Simulation summary

## TiSiSb, (100)-oriented slab, roughly 9 angstroms thick, using the ordered phase's crystallographic axes
HSE06 results
density of states within about 0.2 eV of the Fermi energy: 0.522 states/eV per atom